DFT results

ScHf3Se8 (space group C2/m); r²SCAN+rVV10; density of states at the Fermi level with spin-orbit coupling: 0.25 per eV per atom